Sr2CaHf2O7 (space group I4mm) was studied in MACE-MPA-0+D3(BJ) (machine-learned potential), where its lowest optical phonon at the zone centre (negative if imaginary) equals -112.6 cm⁻¹.